Relaxed structures from a DFT study of these cases:
- a Si dangling bond (backed by two Si and one O) with added F near the interface of Al-doped HfO2/SiO2 on Si(001)
- a Si dangling bond (backed by two Si and one O) near the interface of Al-doped HfO2/SiO2 on Si(001)

They can include metastable forms and reference structures, such as a clean host or a free molecule. Learned potentials proposed many of the starting structures, and made any amorphous part.

A periodic cell (Al4FH3Hf30O130Si122), relaxed in r2SCAN:
290
Lattice="10.8885 0 0 0 10.8885 0 1.0586 -0.7859 38.2747" pbc="T T T"
O 2.982 2.787 0.135
Si 9.401 9.187 0.279
Si 1.959 1.544 0.392
Si 9.959 4.236 0.453
Si 1.224 6.494 0.512
Si 7.257 6.911 0.54
Si 6.462 0.76 0.553
Si 4.107 3.841 0.646
Si 4.819 9.923 0.625
Si 0.23 2.597 1.663
Si 0.105 8.122 1.73
Si 8.319 10.765 1.687
Si 5.645 2.574 1.841
Si 2.877 5.42 1.825
Si 8.416 5.352 1.828
Si 5.693 8.113 1.813
Si 2.998 10.835 1.77
Si 9.724 1.256 3.022
Si 1.561 9.454 3.046
Si 1.545 3.967 3.134
Si 7.029 3.975 3.127
Si 4.281 6.766 3.133
Si 4.267 1.283 3.241
Si 9.721 6.751 3.192
Si 7.062 9.419 3.2
Si 0.204 -0.079 4.424
Si 8.402 2.619 4.459
Si 2.901 2.654 4.543
Si 0.207 5.352 4.494
Si 5.651 5.364 4.463
Si 2.908 8.115 4.472
Si 5.664 10.79 4.528
Si 8.378 8.072 4.572
Si 7.032 1.284 5.846
Si 4.297 4.018 5.846
Si 1.576 6.722 5.836
Si 9.764 9.457 5.845
Si 1.537 1.268 5.855
Si 9.729 3.993 5.852
Si 6.991 6.703 5.882
Si 4.273 9.443 5.87
Si 2.912 -0.079 7.225
Si 8.39 -0.08 7.193
Si 5.655 2.646 7.196
Si 11.084 2.637 7.221
Si 8.367 5.345 7.23
Si 2.945 5.375 7.197
Si 0.212 8.077 7.199
Si 5.63 8.074 7.231
Si 4.296 1.29 8.574
Si 9.725 1.266 8.574
Si 1.589 4.009 8.552
Si 6.999 3.988 8.584
Si 4.277 6.711 8.592
Si 9.736 6.73 8.581
Si 1.549 9.43 8.572
Si 7.02 9.459 8.554
Si 5.674 -0.069 9.931
Si 11.067 -0.108 9.932
Si 2.93 2.65 9.934
Si 8.353 2.607 9.922
Si 5.644 5.353 9.943
Si 11.133 5.37 9.92
Si 2.908 8.078 9.924
Si 8.362 8.107 9.932
Si 9.755 3.968 11.205
Si 4.288 9.437 11.239
Si 1.559 1.249 11.254
Si 7.027 1.271 11.348
Si 4.295 3.995 11.32
Si 1.578 6.738 11.33
Si 6.989 6.752 11.279
Si 9.696 9.46 11.342
Si 8.429 5.368 12.51
Si 2.951 -0.093 12.592
Si 11.051 2.576 12.589
Si 5.665 2.643 12.692
Si 2.971 5.388 12.684
Si 5.586 8.097 12.655
Si 11.078 8.103 12.679
Si 8.343 -0.094 12.777
Si 1.541 3.972 13.866
Si 7.063 4.098 13.917
Si 4.307 1.228 14.01
Si 9.701 6.707 13.974
Si 1.599 9.457 13.992
Si 9.731 1.286 14.121
Si 4.307 6.721 14.137
Si 6.909 9.424 14.099
Si 2.725 2.463 15.177
Si 10.895 5.096 15.196
Si 6.246 5.868 15.227
Si 7.896 7.603 15.171
Si 0.583 0.203 15.328
Si 8.59 3.006 15.293
Si 3.045 8.265 15.421
Si 5.265 10.507 15.461
O 1.639 1.386 15.739
O 9.768 4.051 15.747
O 4.156 9.374 15.886
F 3.388 3.161 16.447
O 0.835 5.585 16.5
H 8.249 7.924 16.573
O 7.815 2.643 16.684
O 6.191 5.389 16.795
O 2.314 7.712 16.785
O 11.173 10.397 16.781
O 5.681 0.29 16.879
Si 1.216 6.763 17.52
O 9.737 1.392 17.843
O 10.746 7.564 17.874
Si 8.331 2.124 18.125
Si 10.538 0.039 18.16
O 4.086 5.136 18.251
Si 5.628 5.584 18.283
Si 6.005 0.139 18.463
O 7.242 1.138 18.742
O 9.553 9.77 18.695
O 5.723 7.107 18.791
O 6.501 9.525 18.754
O 1.769 6.103 18.889
O 8.281 7.566 18.983
Si 9.767 8.189 18.989
O 8.579 3.272 19.235
O 6.407 4.662 19.343
O 0.715 0.356 19.354
Si 3 5.199 19.429
Si 6.807 8.108 19.439
O 4.811 0.554 19.47
O 2.54 3.673 19.811
Si 7.612 4.101 20.229
O 10.439 8.028 20.447
O 8.559 5.297 20.821
O 3.638 5.88 20.757
Si 11.183 0.701 20.882
O 9.555 0.948 20.919
O 6.737 8.154 21.052
O 6.875 0.158 21.311
O 0.979 2.091 21.345
Si 2.294 3.047 21.279
Hf 4.909 0.69 21.447
O 6.941 3.241 21.448
Si 8.341 0.447 21.838
O 3.528 2.194 21.904
O 0.655 10.355 21.869
O 1.905 7.864 22.208
O 3.893 10.134 22.199
O 2.027 4.324 22.259
Si 9.099 5.69 22.282
Hf 10.866 8.535 22.264
Al 7.597 8.496 22.482
O 8.853 9.853 22.501
O 10.649 5.495 22.632
Hf 2.997 6.3 22.552
O 8.927 7.304 22.67
O 8.174 1.356 23.194
O 8.157 4.802 23.293
O 5.452 1.443 23.384
Hf 6.842 2.957 23.427
O 4.211 7.553 23.512
Al 0.847 4.443 23.644
Hf 2.905 9.303 23.641
O 6.944 8.952 24.06
O 5.091 3.778 24.345
O 1.955 5.721 24.338
O 0.786 8.755 24.255
Hf 3.788 2.058 24.449
O 1.954 3.059 24.537
O 2.623 0.304 24.583
O 10.365 3.77 24.641
Hf 8.47 -0.282 24.665
O 10.271 0.535 24.652
Hf 8.75 5.086 25.269
O 6.925 6.163 25.286
Hf 5.578 7.893 25.255
Hf 11.188 2.043 25.415
O 7.517 3.407 25.384
O 3.974 9.247 25.42
O 10.2 6.323 25.776
O 7.537 0.841 25.863
O 4.338 6.318 25.938
O 9.232 9.302 26.02
Hf 5.689 4.706 26.145
Hf 10.981 8.201 26.051
Hf 2.51 5.331 26.211
O 4.309 1.43 26.311
Hf 2.971 -0.198 26.672
O 1.548 1.437 26.854
O 3.863 3.972 26.87
O 1.498 6.864 27.045
O 6.335 8.511 27.036
O 1.42 9.365 27.128
Hf 8.052 2.235 27.188
O 10.056 2.245 27.16
O 0.974 4.316 27.17
O 8.666 4.653 27.348
O 6.247 3.227 27.581
O 6.124 5.849 27.9
O 9.927 7.675 27.87
Hf 10.387 5.676 28.011
Hf 8.639 9.263 28.027
O 3.836 9.07 28.211
O 7.92 0.363 28.332
Hf 4.387 2.419 28.284
O 3.128 0.749 28.541
Hf 0.933 2.62 28.482
Hf 5.596 7.669 28.727
Hf 2.032 8.02 28.69
O 3.581 6.597 28.993
O 10.169 9.982 29.052
O 2.729 3.335 29.172
Hf 7.078 4.701 29.204
O 7.953 2.822 29.426
O 7.597 8.256 29.37
O 5.416 0.94 29.478
O 10.793 4.093 29.478
O 11.634 6.6 29.614
O 5.191 3.889 29.815
O 8.892 5.767 29.775
Hf 3.886 -0.538 29.902
Hf 7.388 1.073 30.084
O 1.869 9.508 30.125
Hf 3.565 5.008 30.208
O 11.687 1.518 30.269
O 6.427 6.311 30.454
O 5.032 8.68 30.475
Hf 10.923 -0.407 30.736
Al 8.06 7.095 30.755
Hf 10.906 5.358 31.046
O 8.899 0.199 31.137
O 1.943 4.847 31.455
O 3.803 -0.047 31.792
O 6.543 0.317 31.833
O 4.015 6.147 31.793
Al 1.196 2.212 31.886
O 9.45 6.628 32.045
O 7.464 8.259 32.013
O 10.081 9.178 32.226
Hf 5.409 7.628 32.261
O 10.851 3.472 32.352
O 0.915 7.076 32.528
O 11.446 0.674 32.62
O 2.728 2.483 32.641
Si 5.129 0.021 32.673
Hf 7.961 10.035 32.749
Si 10.364 7.715 32.899
O 7.254 3.455 33.129
Hf 2.535 6.026 33.244
O 6.253 6.064 33.21
O 5.638 9.485 33.251
O 3.503 8.003 33.353
O 5.093 1.398 33.495
O 4.659 3.939 33.518
O 9.14 1.426 33.597
Si 3.915 2.499 33.714
Si 6.165 4.566 33.739
Si 10.674 0.95 34.027
Si 10.93 3.731 34.021
Si 8.272 2.733 34.198
O 1.037 4.936 34.207
O 10.091 7.991 34.494
O 11.39 2.269 34.642
O 9.394 3.866 34.555
O 7.596 -0.458 34.676
O 3.461 -0.433 34.662
Si 3.194 8.863 34.709
O 10.659 -0.339 34.977
O 3.465 5.862 34.995
O 1.613 8.63 34.984
O 3.485 2.126 35.248
O 6.583 4.585 35.286
O 7.468 2.065 35.419
Si 11.003 9.013 35.429
Si 7.059 0.536 35.838
Si 3.862 0.646 35.842
O 4.033 8.223 35.931
O 5.451 0.475 36.149
Si 3.897 6.645 36.32
Si 6.359 4.95 36.818
O 5.298 6.155 36.952
O 10.844 8.902 37.023
O 2.891 0.248 37.095
O 7.835 0.239 37.229
H 10.359 2.901 37.513
O 7.749 5.415 37.465
O 2.791 6.519 37.478
H 5.61 8.824 37.481
O 5.834 3.627 37.558
O 1.245 4.563 38.238
O 9.377 7.226 38.247

A periodic cell (Al4FH3Hf30O130Si122), relaxed in r2SCAN:
290
Lattice="10.8885 0 0 0 10.8885 0 1.0586 -0.7859 38.2747" pbc="T T T"
O 2.985 2.783 0.133
Si 9.405 9.183 0.277
Si 1.963 1.54 0.39
Si 9.963 4.234 0.45
Si 1.228 6.491 0.51
Si 7.261 6.907 0.54
Si 6.466 0.756 0.551
Si 4.11 3.838 0.643
Si 4.822 9.92 0.623
Si 0.233 2.594 1.659
Si 0.109 8.118 1.728
Si 8.323 10.761 1.685
Si 5.648 2.571 1.837
Si 8.42 5.349 1.827
Si 2.881 5.416 1.822
Si 5.696 8.11 1.811
Si 3.001 10.832 1.768
Si 9.726 1.254 3.02
Si 1.563 9.452 3.044
Si 1.548 3.965 3.132
Si 7.031 3.972 3.125
Si 4.284 6.763 3.131
Si 4.269 1.281 3.239
Si 9.724 6.748 3.19
Si 7.064 9.417 3.198
Si 0.206 -0.081 4.422
Si 8.404 2.616 4.457
Si 2.903 2.651 4.54
Si 0.209 5.349 4.492
Si 5.653 5.361 4.46
Si 2.909 8.112 4.47
Si 5.666 10.788 4.526
Si 8.38 8.069 4.57
Si 7.033 1.282 5.844
Si 4.298 4.016 5.844
Si 9.73 3.991 5.85
Si 1.577 6.72 5.834
Si 9.765 9.455 5.843
Si 1.538 1.266 5.853
Si 6.992 6.701 5.88
Si 4.274 9.441 5.868
Si 2.913 -0.081 7.223
Si 8.39 -0.082 7.191
Si 5.656 2.643 7.194
Si 11.085 2.634 7.219
Si 8.367 5.342 7.228
Si 2.945 5.373 7.195
Si 0.212 8.075 7.197
Si 5.63 8.072 7.228
Si 1.588 4.007 8.55
Si 4.297 1.288 8.571
Si 9.725 1.264 8.572
Si 6.999 3.986 8.582
Si 4.277 6.71 8.589
Si 9.736 6.728 8.579
Si 1.548 9.428 8.57
Si 7.02 9.458 8.552
Si 5.673 -0.071 9.929
Si 11.066 -0.11 9.93
Si 2.93 2.649 9.931
Si 8.353 2.605 9.92
Si 5.644 5.352 9.941
Si 11.133 5.368 9.917
Si 2.908 8.077 9.922
Si 8.362 8.105 9.93
Si 9.754 3.967 11.204
Si 4.287 9.436 11.238
Si 1.558 1.248 11.251
Si 7.027 1.269 11.346
Si 4.294 3.994 11.317
Si 1.577 6.737 11.327
Si 6.988 6.751 11.277
Si 9.696 9.459 11.341
Si 8.427 5.367 12.508
Si 2.95 -0.094 12.59
Si 11.051 2.575 12.587
Si 5.665 2.642 12.689
Si 2.97 5.387 12.682
Si 5.584 8.097 12.654
Si 11.078 8.102 12.677
Si 8.342 -0.095 12.776
Si 1.539 3.974 13.863
Si 7.062 4.098 13.915
Si 4.306 1.228 14.005
Si 9.698 6.707 13.971
Si 1.597 9.457 13.99
Si 9.73 1.286 14.119
Si 4.304 6.721 14.136
Si 6.906 9.424 14.1
Si 2.726 2.465 15.173
Si 10.893 5.097 15.192
Si 6.242 5.866 15.226
Si 7.893 7.602 15.169
Si 0.583 0.204 15.326
Si 8.589 3.006 15.29
Si 3.042 8.266 15.42
Si 5.262 10.509 15.46
O 1.641 1.387 15.736
O 9.767 4.05 15.744
O 4.153 9.376 15.886
F 3.389 3.164 16.442
O 0.832 5.588 16.496
H 8.248 7.921 16.571
O 7.815 2.643 16.682
O 6.185 5.388 16.794
O 2.308 7.715 16.785
O 11.175 10.401 16.78
O 5.674 0.296 16.877
Si 1.209 6.767 17.518
O 9.743 1.401 17.844
O 10.737 7.566 17.869
Si 8.332 2.125 18.123
Si 10.538 0.044 18.159
O 4.074 5.138 18.245
Si 5.618 5.582 18.281
Si 6.001 0.144 18.462
O 7.249 1.131 18.737
O 9.545 9.776 18.684
O 5.716 7.103 18.792
O 6.483 9.526 18.751
O 1.759 6.105 18.888
O 8.271 7.574 18.978
Si 9.757 8.196 18.982
O 8.571 3.275 19.233
O 6.391 4.654 19.339
O 0.712 0.353 19.356
Si 2.99 5.2 19.425
Si 6.796 8.111 19.437
O 4.812 0.572 19.47
O 2.529 3.676 19.811
Si 7.6 4.101 20.225
O 10.428 8.038 20.44
O 8.539 5.304 20.815
O 3.631 5.88 20.751
Si 11.18 0.7 20.884
O 9.552 0.948 20.918
O 6.727 8.16 21.05
O 6.872 0.16 21.312
O 0.977 2.09 21.349
Si 2.288 3.051 21.28
Hf 4.908 0.704 21.447
O 6.935 3.239 21.446
Si 8.338 0.45 21.838
O 3.526 2.207 21.909
O 0.649 10.356 21.873
O 1.9 7.879 22.193
O 3.884 10.15 22.191
O 2.017 4.325 22.262
Si 9.084 5.701 22.273
Hf 10.857 8.533 22.259
Hf 2.992 6.317 22.544
Al 7.584 8.506 22.481
O 8.849 9.857 22.504
O 10.639 5.52 22.611
O 8.91 7.312 22.665
O 8.175 1.359 23.194
O 8.155 4.805 23.288
O 5.452 1.448 23.386
Hf 6.844 2.958 23.426
O 4.203 7.571 23.499
Al 0.833 4.479 23.631
Hf 2.893 9.32 23.63
O 6.935 8.955 24.061
O 0.78 8.761 24.247
O 5.098 3.782 24.346
O 1.932 5.764 24.314
Hf 3.795 2.069 24.459
O 2.613 0.327 24.579
O 1.987 3.129 24.601
O 10.369 3.781 24.622
Hf 8.486 -0.278 24.666
O 10.277 0.56 24.657
Hf 5.564 7.897 25.247
Hf 8.74 5.091 25.267
O 6.924 6.166 25.284
Hf 11.196 2.067 25.423
O 7.527 3.404 25.382
O 3.963 9.257 25.409
O 10.2 6.315 25.777
O 7.541 0.836 25.862
O 4.327 6.303 25.913
Hf 10.995 8.186 26.044
O 9.246 9.298 26.017
Hf 5.686 4.711 26.146
Hf 2.496 5.287 26.173
O 4.315 1.427 26.312
Hf 2.968 -0.194 26.67
O 1.548 1.433 26.859
O 3.867 3.969 26.876
O 1.516 6.84 27.031
O 6.32 8.506 27.026
O 1.427 9.354 27.119
Hf 8.053 2.232 27.184
O 10.057 2.248 27.156
O 0.967 4.303 27.167
O 8.663 4.655 27.348
O 6.251 3.226 27.578
O 6.123 5.85 27.897
O 9.953 7.675 27.871
Hf 10.392 5.669 28.009
Hf 8.663 9.266 28.026
O 3.838 9.069 28.206
O 7.929 0.359 28.329
Hf 4.395 2.418 28.287
O 3.13 0.748 28.542
Hf 0.94 2.612 28.49
Hf 5.6 7.671 28.723
Hf 2.039 8.007 28.677
O 3.594 6.604 29
O 10.185 9.989 29.048
O 2.732 3.333 29.174
Hf 7.085 4.7 29.198
O 7.955 2.82 29.424
O 7.61 8.254 29.358
O 5.423 0.937 29.475
O 10.796 4.084 29.48
O 11.647 6.587 29.609
O 5.195 3.889 29.811
O 8.9 5.766 29.768
Hf 3.886 -0.545 29.899
Hf 7.394 1.068 30.081
O 1.874 9.497 30.12
Hf 3.571 5.009 30.205
O 11.697 1.511 30.274
O 6.437 6.311 30.45
O 5.042 8.682 30.473
Hf 10.935 -0.413 30.738
Al 8.069 7.094 30.747
Hf 10.915 5.353 31.046
O 8.908 0.193 31.134
O 1.952 4.842 31.456
O 3.809 -0.05 31.789
O 6.551 0.315 31.831
O 4.024 6.142 31.793
Al 1.204 2.207 31.89
O 9.457 6.624 32.041
O 7.473 8.257 32.007
O 10.091 9.173 32.224
Hf 5.418 7.625 32.256
O 10.859 3.468 32.353
O 0.923 7.07 32.526
O 11.454 0.668 32.622
O 2.736 2.479 32.642
Si 5.136 0.017 32.669
Hf 7.968 10.032 32.746
Si 10.371 7.709 32.897
O 7.263 3.452 33.128
Hf 2.543 6.022 33.242
O 6.263 6.061 33.207
O 5.646 9.481 33.246
O 3.511 7.999 33.351
O 5.101 1.393 33.493
O 4.669 3.936 33.517
O 9.148 1.422 33.596
Si 3.924 2.495 33.714
Si 6.173 4.563 33.737
Si 10.68 0.946 34.028
Si 10.937 3.727 34.023
Si 8.28 2.729 34.197
O 1.046 4.932 34.208
O 10.098 7.986 34.491
O 11.397 2.265 34.643
O 9.402 3.862 34.556
O 7.603 -0.461 34.674
O 3.468 -0.437 34.66
Si 3.201 8.859 34.706
O 10.664 -0.344 34.978
O 3.473 5.858 34.993
O 1.619 8.627 34.98
O 3.494 2.122 35.248
O 6.591 4.584 35.285
O 7.474 2.061 35.418
Si 11.009 9.007 35.427
Si 7.066 0.532 35.836
Si 3.868 0.642 35.841
O 4.038 8.22 35.929
O 5.458 0.47 36.148
Si 3.903 6.642 36.318
Si 6.364 4.946 36.817
O 5.304 6.152 36.951
O 10.851 8.895 37.021
O 2.896 0.243 37.092
O 7.842 0.235 37.227
H 10.364 2.899 37.509
O 7.753 5.409 37.466
O 2.796 6.516 37.476
H 5.613 8.821 37.479
O 5.836 3.623 37.553
O 1.25 4.56 38.236
O 9.38 7.222 38.245

A periodic cell (Al4FH3Hf30O130Si122), relaxed in HSE06:
290
Lattice="10.8885 0 0 0 10.8885 0 1.0586 -0.7859 38.2747" pbc="T T T"
O 0.195 5.346 -0.003
O 8.324 8.015 -0.002
O 2.99 2.796 0.158
Si 9.413 9.181 0.293
Si 1.978 1.548 0.412
Si 9.967 4.236 0.48
Si 1.235 6.484 0.54
Si 6.473 0.753 0.579
Si 7.267 6.915 0.565
Si 4.117 3.842 0.672
Si 4.825 9.926 0.66
Si 0.242 2.598 1.679
Si 0.116 8.123 1.743
Si 8.333 10.762 1.703
Si 8.425 5.356 1.849
Si 5.702 8.115 1.837
Si 3.008 10.845 1.798
Si 5.654 2.572 1.859
Si 2.886 5.417 1.852
Si 9.73 1.262 3.033
Si 7.033 3.981 3.14
Si 1.563 9.463 3.058
Si 1.55 3.969 3.152
Si 4.285 6.773 3.15
Si 9.729 6.76 3.206
Si 7.071 9.425 3.214
Si 4.275 1.292 3.261
Si 0.207 -0.07 4.432
Si 5.671 -0.091 4.537
Si 8.407 2.627 4.464
Si 0.211 5.36 4.503
Si 5.655 5.371 4.472
Si 2.91 8.126 4.479
Si 2.907 2.663 4.557
Si 8.384 8.079 4.583
Si 7.035 1.296 5.848
Si 1.577 6.735 5.838
Si 9.766 9.47 5.85
Si 1.538 1.278 5.86
Si 4.299 4.031 5.853
Si 9.73 4.004 5.855
Si 6.993 6.714 5.886
Si 4.275 9.454 5.873
Si 2.914 -0.067 7.224
Si 8.391 -0.066 7.191
Si 5.658 2.659 7.194
Si 11.085 2.65 7.219
Si 2.944 5.392 7.195
Si 8.367 5.356 7.228
Si 0.213 8.091 7.197
Si 5.629 8.087 7.228
Si 1.584 4.03 8.543
Si 7.015 9.478 8.545
Si 4.295 1.308 8.565
Si 9.723 1.283 8.567
Si 6.998 4.002 8.578
Si 4.274 6.729 8.586
Si 9.734 6.747 8.572
Si 1.547 9.447 8.566
Si 11.065 -0.088 9.921
Si 5.671 -0.049 9.919
Si 8.352 2.624 9.912
Si 2.927 2.673 9.916
Si 5.641 5.37 9.93
Si 11.127 5.389 9.909
Si 2.904 8.096 9.913
Si 8.358 8.126 9.915
Si 1.552 1.283 11.233
Si 9.748 3.99 11.194
Si 4.28 9.462 11.219
Si 7.024 1.291 11.334
Si 4.289 4.014 11.302
Si 1.569 6.76 11.313
Si 6.984 6.773 11.255
Si 9.688 9.482 11.321
Si 8.414 5.39 12.489
Si 2.944 -0.057 12.56
Si 11.047 2.605 12.576
Si 5.583 8.12 12.62
Si 5.662 2.668 12.671
Si 2.962 5.408 12.658
Si 11.064 8.126 12.654
Si 8.341 -0.071 12.756
Si 1.535 4.004 13.855
Si 7.047 4.129 13.9
Si 9.684 6.728 13.944
Si 1.575 9.507 13.945
Si 4.304 1.253 13.98
Si 9.72 1.318 14.1
Si 4.298 6.751 14.089
Si 6.904 9.441 14.061
Si 2.727 2.488 15.15
Si 7.878 7.619 15.138
Si 10.877 5.126 15.177
Si 6.217 5.898 15.206
Si 0.57 0.242 15.312
Si 8.575 3.036 15.27
Si 3.029 8.311 15.334
Si 5.265 10.523 15.418
O 1.638 1.414 15.701
O 9.757 4.073 15.716
O 4.147 9.397 15.814
F 3.397 3.175 16.418
O 0.79 5.642 16.485
H 8.234 7.945 16.536
O 7.785 2.683 16.654
O 2.26 7.781 16.676
O 5.684 0.269 16.844
O 6.127 5.441 16.776
O 11.155 10.464 16.772
Si 1.172 6.866 17.448
O 9.684 1.432 17.815
O 10.702 7.658 17.8
Si 10.502 0.098 18.145
Si 8.276 2.154 18.099
O 4.03 5.193 18.242
Si 5.581 5.607 18.274
Si 5.991 0.115 18.432
O 7.184 1.169 18.706
O 6.541 9.522 18.715
O 9.526 9.824 18.679
O 1.756 6.305 18.835
O 5.726 7.113 18.816
O 8.29 7.586 18.975
Si 9.755 8.246 18.958
O 8.523 3.292 19.216
O 6.343 4.649 19.313
O 0.653 0.438 19.351
O 4.782 0.454 19.432
Si 2.908 5.32 19.379
Si 6.817 8.12 19.435
O 2.272 3.861 19.715
Si 7.554 4.114 20.208
O 10.449 8.089 20.406
O 3.559 5.938 20.726
O 8.481 5.32 20.803
Si 11.13 0.774 20.881
O 9.502 0.995 20.958
O 6.751 8.186 21.046
Si 2.245 3.114 21.144
O 6.823 0.222 21.319
O 0.933 2.16 21.343
Hf 4.832 0.725 21.399
O 3.554 2.258 21.443
O 6.91 3.261 21.441
Si 8.284 0.468 21.856
O 0.612 10.423 21.855
Si 9.08 5.687 22.245
O 1.882 7.918 22.204
Hf 10.863 8.596 22.221
O 3.823 10.188 22.217
O 2.082 4.293 22.277
O 10.63 5.434 22.527
Hf 2.957 6.336 22.531
Al 7.595 8.483 22.492
O 8.813 9.872 22.513
O 8.95 7.306 22.639
O 8.104 1.337 23.236
O 8.154 4.816 23.286
O 5.28 1.549 23.4
Hf 6.786 2.961 23.402
O 4.171 7.566 23.514
Al 0.826 4.454 23.575
Hf 2.888 9.351 23.665
O 6.934 8.888 24.076
O 0.763 8.792 24.246
O 5.135 3.837 24.341
O 1.868 5.776 24.285
O 10.383 3.764 24.605
Hf 8.52 -0.286 24.683
O 2.684 0.369 24.676
O 10.281 0.591 24.679
O 2.007 3.191 24.677
Hf 3.845 2.152 24.783
Hf 5.54 7.85 25.243
Hf 8.732 5.043 25.256
O 6.918 6.127 25.305
O 7.518 3.371 25.381
O 3.945 9.211 25.438
Hf 11.21 2.083 25.464
O 10.171 6.276 25.802
O 7.578 0.803 25.899
O 4.292 6.205 25.928
Hf 11.015 8.127 26.031
O 9.277 9.274 26.036
Hf 2.467 5.162 26.088
Hf 5.702 4.691 26.159
O 4.45 1.247 26.479
O 3.856 3.716 26.634
Hf 2.984 -0.256 26.727
O 1.612 1.441 26.866
O 1.525 6.75 27.019
O 6.259 8.441 27.024
O 1.434 9.287 27.125
Hf 8.066 2.211 27.205
O 10.08 2.197 27.192
O 0.954 4.237 27.157
O 8.663 4.603 27.358
O 6.252 3.202 27.598
O 6.099 5.806 27.923
O 10.015 7.658 27.887
Hf 10.407 5.627 28.007
Hf 8.726 9.249 28.048
O 3.821 9.044 28.238
Hf 4.43 2.341 28.343
O 7.941 0.324 28.357
Hf 0.98 2.574 28.517
O 3.093 0.724 28.624
Hf 5.605 7.64 28.741
Hf 2.028 7.94 28.666
O 3.605 6.576 29.031
O 2.775 3.357 29.121
O 10.215 9.989 29.077
Hf 7.096 4.665 29.206
O 7.636 8.219 29.342
O 7.948 2.779 29.442
O 5.42 0.894 29.513
O 10.824 4.053 29.486
O 11.655 6.537 29.612
O 5.211 3.851 29.836
O 8.913 5.729 29.774
Hf 3.851 -0.603 29.942
Hf 7.401 1.024 30.103
O 1.868 9.436 30.142
Hf 3.596 4.985 30.234
O 0.839 1.495 30.316
O 6.453 6.284 30.456
O 5.052 8.647 30.491
Al 8.083 7.066 30.742
Hf 10.954 -0.435 30.776
Hf 10.93 5.32 31.053
O 8.914 0.157 31.165
O 1.97 4.819 31.467
O 3.82 -0.105 31.832
O 4.042 6.112 31.826
O 6.56 0.277 31.85
Al 1.224 2.185 31.932
O 9.478 6.603 32.038
O 7.49 8.222 32.007
O 10.107 9.145 32.242
Hf 5.441 7.589 32.272
O 10.882 3.447 32.383
O 0.931 7.035 32.541
Si 5.152 -0.023 32.695
O 11.469 0.646 32.653
O 2.766 2.457 32.658
Hf 7.971 9.993 32.767
Si 10.384 7.68 32.907
O 7.293 3.433 33.167
O 6.282 6.027 33.226
Hf 2.555 6.002 33.266
O 5.682 9.444 33.263
O 3.53 7.973 33.38
O 5.118 1.356 33.509
O 9.172 1.413 33.627
O 4.702 3.898 33.553
Si 3.95 2.463 33.734
Si 6.2 4.537 33.771
Si 10.695 0.927 34.057
Si 10.96 3.704 34.05
Si 8.307 2.713 34.235
O 1.068 4.906 34.23
O 10.116 7.963 34.501
O 9.431 3.841 34.59
O 3.502 -0.469 34.691
O 7.619 -0.475 34.693
O 11.422 2.242 34.664
Si 3.216 8.833 34.732
O 10.675 -0.367 34.996
O 3.477 5.84 35.017
O 1.631 8.616 34.991
O 3.513 2.089 35.26
O 6.619 4.566 35.316
Si 11.022 8.986 35.441
O 7.505 2.04 35.451
Si 7.088 0.513 35.861
Si 3.894 0.618 35.864
O 4.04 8.195 35.959
O 5.482 0.458 36.167
Si 3.908 6.618 36.341
Si 6.381 4.942 36.843
O 5.316 6.141 36.958
O 10.863 8.874 37.032
O 2.925 0.238 37.12
O 7.85 0.215 37.255
H 10.37 2.904 37.539
O 7.762 5.418 37.492
O 2.812 6.49 37.502
H 5.599 8.824 37.521
O 5.854 3.631 37.593
